Simulation summary

With PBEsol, we obtain for the band of the Si-O stretch of OH bonded to Si (mixed with the motion of the slab's own bonds; one mode per cell) at the reacting site after the step O-Hf(OMe)3* + H2S → O-Hf(OMe)2(SH)* + MeOH (earlier: Hf(OMe)4 monomer binds at O-H and loses OMe as MeOH) on α-cristobalite SiO2(101) surface with 4.9 single silanol groups per nm² (1.6 nm² surface cell) (remark: the product may have lower forms) a mean length of the stretching bonds of 1.636 Å.
With r²SCAN+rVV10//rev-vdW-DF2, we obtain for the reaction Rh(EtCp)(chd)(g) + 13 HCOOH(g) → Rh(s) + 26 CO(g) + 43/2 H2(g) (chd: 1,3-cyclohexadiene) (remark: this method missed its lab check, putting depositions too far uphill) an electronic reaction energy of 35.14 eV, a reaction free energy with each gas at 1 bar (200 °C) of 7.26 eV, a reaction free energy with each gas at 1 bar (300 °C) of 2.62 eV and a reaction free energy with each gas at 1 bar (400 °C) of -2.06 eV.
Calculations on one impact of a neutral 25 eV He atom on bare W(100) (incident along the normal, on a line that passes 1.63 Å from W at the top and 1.06 Å from W 1.5 Å below the top, slab at 0 K, depths below the host's highest atom, negative above it) with r²SCAN molecular dynamics (remark: one trajectory, not a mean) yield a kinetic energy of the projectile (at 379.9 fs) of 0.98 eV.
With r2SCAN, we obtain for an N vacancy with added O near the interface of Al2O3 on GaN(0001) (1.5 Å into the GaN from interface 1, the Ga face, (0001), of GaN against Al2O3) (remark: one site in one model; the defect moves or rebonds away from this site; includes a wider rearrangement of the stack; a lower state of another sort isn't counted; not checked against measurements) a binding energy (positive if bound) relative to a free O atom (Fermi level at the VBM of GaN) of 5.35 eV.
With r²SCAN with HSE06 band edges, we obtain for substitutional lanthanum on the bismuth site (La_Bi) in Aurivillius-phase SrBi2Ta2O9 [Cmc2_1, orthorhombic] (remark: the carriers may be the host's own; a charge may not be stable; a further charge may be stable) a highest stable charge of 4 e.
With r²SCAN+rVV10, we obtain for the etch step (*N)2SiF2 + CF4(g) → (*N)SiF3 + *N(CF3) (CF4 breaking the Si-N back bond; once the site has reacted with 1 HF; the site also has a dative bond to *NH2) on β-Si3N4(0001) with a mixed termination of 6.0 NH and 6.0 F per nm² (cell area 1.50 nm²) a change in the cell's outward dipole (at the transition state, from the surface before the step) of 0.48 e Å and a change in the cell's outward dipole (with the products adsorbed, from the surface before the step) of -0.16 e Å.
Calculations on the protonolysis reaction SiH2Cl2(g) + CH3C(O)OH(g) → SiHCl2OC(CH3)(O)(g) + H2(g) with PBE0-D3(BJ)//ωB97X-D3(BJ) (remark: the same calculation in ωB97M-V missed its lab check on activation energies) yield an activation enthalpy at 298 K (from separated reactants, singlet path) of 60.6 kJ/mol.
Calculations on migration of the nitrogen interstitial in Ta [Im-3m, cubic] (p(N2) = 1 bar, dilute-solution approximation, compound formation neglected) with r²SCAN+rVV10 + harmonic transition-state theory on rescaled r²SCAN geometries and vibrations (remark: the same calculation in r2SCAN missed its lab check on diffusivities; beyond the dilute limit, so only a formal value) yield a log10 of the permeability in atoms/(m s) (100 °C) of 38.9, a log10 of the permeability in atoms/(m s) (400 °C) of 29.6 and a log10 of the permeability in atoms/(m s) (800 °C) of 25.4.
Calculations on a complex of substitutional lithium on the aluminum site and substitutional zinc on the aluminum site (Li_Al–Zn_Al) in w-AlN (charge 0, spin 3/2, about Cs symmetry, nucleus: Zn with 4 N at 1.98 to 2.04 Å, part of the defect, 3.78 Å from the atom with the most spin) with PBEsol on HSE06 geometries yield a quadrupole coupling eQVzz/h of ⁶⁷Zn of 19.6 MHz and a net spin on the atom (in its Voronoi cell) of 0.066 electrons.
With rev-vdW-DF2, we obtain for the step in which adsorbed AlH3F and adsorbed RuF4 react to give adsorbed RuHF4 and adsorbed AlH2F on Al/Ru-terminated RuAl(110) (remark: this method puts whole depositions too far uphill) a reaction energy (each species adsorbed separately) of -0.23 eV.
With HSE06 on r²SCAN geometries, we obtain for an O atom (bonded to 1 In, 1 Ga and 1 Zn; 2.84 Å from the defect) at an O vacancy holding two H (charge +2; as one H on metal and a hydroxyl; the missing O was bonded to 4 In; nearest metals In at 2.1 Å, In at 2.3 Å, In at 2.3 Å, In at 2.6 Å and Ga at 3.5 Å) in amorphous 3:1:2 indium-gallium-zinc oxide (remark: such values missed their lab check; a learned potential made the glass) a quadrupole coupling C_Q of ¹⁷O of 4.69 MHz.
Calculations on Mg/Hf co-substituted wurtzite Al0.75Sc0.25N with cation-site fractions of 8.33% Mg and 8.33% Hf (zero pressure, single Al28Sc12Hf4Mg4N48 SQS realization, uniform (no nucleation or domain walls) switching through the layered hexagonal structure) with HSE06 on r²SCAN+rVV10 geometries (remark: not checked against measurements) yield a switching barrier of 50.6 meV per formula unit.
With B2GP-PLYP-D3(BJ)//ωB97X-D3(BJ), we obtain for the gas-phase dissociation Sc(NEtMe)2(OH) → Sc(NEtMe)2 + OH (remark: not checked against measurements) a bond dissociation energy at 0 K of 5.57 eV.
Calculations on a Ga atom (in C2H7GaNO; bonded to O and N, and to 2 O of the surface) of the adsorbed product of the step O-Ga(NMe2)2* + H2O → O-Ga(NMe2)(OH)* + HNMe2 (earlier: Ga(NMe2)3 monomer binds at O-H and loses NMe2 as HNMe2) on amorphous InGaZnO4 with 6.9 OH groups/nm² (areal coverage of 0.86 per square nanometer) with PBEsol ΔSCF on r²SCAN+rVV10 geometries (remark: not checked against measurements; one small patch, and a learned potential made the glass; the surface is metastable, as it has a lower form; the product may have lower forms) yield a core-level Ga 2p3/2 binding-energy shift (relative to Ga bonded to 3 N in gaseous Ga(NMe2)3) of -0.28 eV.
With LAK on r²SCAN geometries, we obtain for a Ga atom (neighbours O at 1.79, 1.83, 1.87 and 1.89 Å; nearest metal Ga at 3.05 Å; 4.66 Å from the defect) at an O vacancy holding one H (charge 0; as H on metal; the missing O was bonded to 3 Ga; nearest metals Ga at 1.6 Å, Ga at 1.7 Å, Ga at 2.3 Å, Ga at 3.3 Å and Ga at 3.4 Å) in amorphous ternary oxide containing gallium and zinc in a mole ratio of 5 to 1 (remark: a learned potential made the glass; this form is never the stable one in HSE06) a net s spin on the atom (in its PAW sphere) of 0.002 electrons, a net p spin on the atom (in its PAW sphere) of 0.002 electrons and a net d spin on the atom (in its PAW sphere) of 0.001 electrons.
Calculations on one Br guest atom on free-standing monolayer h-BN containing a four-atom pore (one N site and its three neighbours) whose 6 rim atoms each bear one H (deepest site) with r²SCAN+rVV10 yield a calculated gap between the filled and empty levels at Γ (in a periodic sheet of 74 atoms) of 0.53 eV.